| crystal | symmetry | case | theory | electron work function [eV] |
|---|---|---|---|---|
| MgPd4Pt(100) slab | #65 | 3.9 Å film | mBEEF | 4.77 |